Simulation summary

Compound	Symmetry	Method	Result
AcAuSn	F-43m	r2SCAN	magnetization M 0.00 μ_B/atom
MgZn2W3O12 (magnesium zinc tungsten oxide)	R3m	PBE	D_calc 3.12 g cm⁻³; decomposition energy (negative if stable) -2 meV atom⁻¹; cohesive energy 5.81 eV atom⁻¹